Q: What does r2SCAN+rVV10//rev-vdW-DF2 give for the reaction Cu(dmap)2* + O* → Cu(CH3N(CH3)CH2C(CH3)O)(dmap)* + OH* on Cu(111) (dmap: 1-dimethylamino-2-propoxide) (remark: the same calculation in rev-vdW-DF2 missed its lab check)?
A: The energy barrier measured from the isolated adsorbed reactants is 0.98 eV.

Task: estimate the rev-vdW-DF2 result for the reaction of an adsorbed oxygen atom with NH₃* to produce surface-bound NH₂ and OH species on the Si-terminated C49-TiSi₂(021) facet (unit cell with a < c < b) (remark: this method missed its lab check).
Answer: energy barrier measured from the isolated adsorbed reactants 0.29 eV

Task: estimate the rev-vdW-DF2 result for the reaction Si3H8* + Br* → SiH3SiH2SiH2* + HBr* on Si-terminated TiSi(210) (axes b < c < a) (remark: this method missed its lab check; an adsorbate has partly split; a lower path, on which other bonds change too, may exist).
Answer: energy barrier measured from the isolated adsorbed reactants 1.53 eV

Task: estimate the RPBE//rev-vdW-DF2 result for Al(CH₃CH(CH₂)CH₃)2(ad) + Ti(CH₃)Cl₃(ad) → Al(CH₃CH(CH₂)CH₃)2Cl(ad) + Ti(CH₃)Cl₂(ad) on γ-TiAl(110) (Al-terminated) (remark: only an estimate, as no saddle converged).
Answer: energy barrier measured from the isolated adsorbed reactants 0.58 eV

Task: estimate the optB88-vdW//rev-vdW-DF2 result for H₂O* + F* -> HF* + OH* on Mo (321) (remark: the same calculation in rev-vdW-DF2 missed its lab check).
Answer: energy barrier measured from the isolated adsorbed reactants 0.63 eV

Q: What does r2SCAN+rVV10//rev-vdW-DF2 give for WBr₅* + Al* -> WBr₄* + AlBr* on W (110) (remark: the same calculation in rev-vdW-DF2 missed its lab check; the saddle has no imaginary mode on a rigid slab; close to its periodic image, so may depend on the cell's size; a lower minimum lies just before the saddle; further bonds break past the saddle; the top lies below the separated reactants or products)?
A: The energy barrier measured from the isolated adsorbed reactants is -0.13 eV.

Task: estimate the optB88-vdW//rev-vdW-DF2 result for RhCl(PF₃)₂* + Si* -> Rh(PF₃)₂* + SiCl* on Rh (111) (remark: the same calculation in rev-vdW-DF2 missed its lab check; the saddle is only one stage's, and another may be higher; DFT didn't follow the whole path).
Answer: energy barrier measured from the isolated adsorbed reactants 0.28 eV

Q: What does rev-vdW-DF2 give for the elementary step NiCl₂* + SiH₃* → NiCl* + SiH₃Cl* on Ni/Si-terminated NiSi(111) (remark: this method missed its lab check; a lower minimum lies just before the saddle; further bonds break past the saddle; the top lies below the separated reactants or products)?
A: The energy barrier measured from the isolated adsorbed reactants is 0.40 eV.

Task: estimate the optB88-vdW//rev-vdW-DF2 result for the dehydrogenation of HCOOH* to HCOO* by adsorbed N,N'-dimethylacetamidinate to form the adsorbed amidine on Ru(10-11) (HMe-amd: N,N'-dimethylacetamidine, Me-amd: N,N'-dimethylacetamidinate) (remark: the same calculation in rev-vdW-DF2 missed its lab check).
Answer: energy barrier measured from the isolated adsorbed reactants 0.52 eV

Task: estimate the optB88-vdW//rev-vdW-DF2 result for the elementary step HI* + O* → OH* + I* on tetragonal WSi₂(112) with Si termination (remark: the same calculation in rev-vdW-DF2 missed its lab check; the surface itself rearranges; the top lies below the separated reactants or products).
Answer: energy barrier measured from the isolated adsorbed reactants -0.01 eV

Task: estimate the optB88-vdW//rev-vdW-DF2 result for CCH₂CH₂CCCH₂CHC* + O* -> CCH₂CH₂CCCHCHC* + OH* on Ir (111) (remark: the same calculation in rev-vdW-DF2 missed its lab check; a much lower path may exist).
Answer: energy barrier measured from the isolated adsorbed reactants 1.48 eV

Q: What does RPBE//rev-vdW-DF2 give for the reaction TaHCl4* + H* → TaCl4* + H2* on Al-terminated Al3Ta(110) (remark: a lower minimum lies just before the saddle)?
A: The energy barrier measured from the isolated adsorbed reactants is 0.97 eV.

Q: What does r2SCAN+rVV10//rev-vdW-DF2 give for the elementary step ScI₃* + AlH₂* → AlH₂I* + ScI₂* on Al/Sc-terminated Al₃Sc(111) (remark: the same calculation in rev-vdW-DF2 missed its lab check)?
A: The energy barrier measured from the isolated adsorbed reactants is 1.38 eV.

Task: estimate the optB88-vdW//rev-vdW-DF2 result for the reaction Al(CH3)* + H* → Al* + CH4* on Al/Rh-terminated RhAl(110) (remark: the same calculation in rev-vdW-DF2 missed its lab check).
Answer: energy barrier measured from the isolated adsorbed reactants 1.91 eV

Task: estimate the RPBE//rev-vdW-DF2 result for the reaction Ti(N(CH3)2)2Cl* + Al(CH3)3Cl* → Ti(N(CH3)2)2(CH3)Cl* + Al(CH3)2Cl* on Al-terminated Al3Ti(110).
Answer: energy barrier measured from the isolated adsorbed reactants 1.46 eV

Task: estimate the r2SCAN+rVV10//rev-vdW-DF2 result for HCOOH* + Cl* -> HCOO* + HCl* on Co (0001) (remark: the same calculation in rev-vdW-DF2 missed its lab check).
Answer: energy barrier measured from the isolated adsorbed reactants 1.16 eV

Task: estimate the optB88-vdW//rev-vdW-DF2 result for the reaction NbCl5* + SiH3* → NbCl4* + SiH3Cl* on Si-terminated NbSi2(10-12) (remark: the same calculation in rev-vdW-DF2 missed its lab check; only an estimate, as no saddle converged; further bonds break past the saddle).
Answer: energy barrier measured from the isolated adsorbed reactants 1.48 eV

Task: estimate the rev-vdW-DF2 result for the reaction SiN(CH3)2* + H* → HN(CH3)2* + Si* on Mo/Si-terminated tetragonal MoSi2(110) (remark: this method missed its lab check).
Answer: energy barrier measured from the isolated adsorbed reactants 1.35 eV

Q: What does rev-vdW-DF2 give for the Langmuir–Hinshelwood step H₂* + Cl* → HCl* + H* on Si-terminated TaSi₂(10-12) (remark: this method missed its lab check)?
A: The energy barrier measured from the isolated adsorbed reactants is 1.09 eV.

Q: What does optB88-vdW//rev-vdW-DF2 give for the reaction Ta(N(CH3)2)2* + H* → Ta(N(CH3)2)* + HN(CH3)2* on N-terminated ε-TaN(10-11) (remark: the same calculation in rev-vdW-DF2 missed its lab check; the saddle is only one stage's, and another may be higher; DFT didn't follow the whole path)?
A: The energy barrier measured from the isolated adsorbed reactants is 2.07 eV.

Task: estimate the optB88-vdW//rev-vdW-DF2 result for the N₂H₄* + Br* → NH₂NH* + HBr* step on the (100) surface of TiN with mixed N/Ti termination (remark: the same calculation in rev-vdW-DF2 missed its lab check; freeing the products takes more than this barrier; a lower minimum lies just before the saddle; only an estimate, as no saddle converged; a reactant or product has no intact minimum).
Answer: energy barrier measured from the isolated adsorbed reactants 1.50 eV

Task: estimate the rev-vdW-DF2 result for the reaction MoF6* + Si* → MoF5* + SiF* on Si-terminated Mo3Si(110) (remark: this method missed its lab check).
Answer: energy barrier measured from the isolated adsorbed reactants 0.73 eV

Q: What does r2SCAN+rVV10//rev-vdW-DF2 give for the reaction Ni(EtCp)2* + H* → Ni(EtCp)* + EtCpH* on Si-terminated NiSi2(111) (EtCpH: 1-ethylcyclopentadiene) (remark: the same calculation in rev-vdW-DF2 missed its lab check; the path may rise further; only an estimate, as no saddle converged)?
A: The energy barrier measured from the isolated adsorbed reactants is 1.15 eV.

Task: estimate the rev-vdW-DF2 result for the reaction Ni(CO)4* + O* → Ni(CO)3* + CO2* on Ni(111) (remark: this method missed its lab check; the barrier may be far too high, as the path may not begin at the reactant's lowest pose; only an estimate, as no saddle converged; a reactant or product has no intact minimum).
Answer: energy barrier measured from the isolated adsorbed reactants 0.96 eV